Calculated properties

When a Zn atom (bonded to 4 O; 3.66 Å from the defect) at an O vacancy holding one H (charge +1; as H on metal; the missing O was bonded to 1 In, 1 Ga and 1 Zn; nearest metals Zn at 1.9 Å, In at 2.2 Å, Zn at 2.7 Å, Ga at 2.9 Å and In at 3.2 Å) in a-InGaZnO$_4$ (low density, 5.24 g/cc) is calculated with LAK on r2SCAN geometries (remark: such values missed their lab check; a learned potential made the glass), the quadrupole coupling C_Q of ⁶⁷Zn is -26.4 MHz.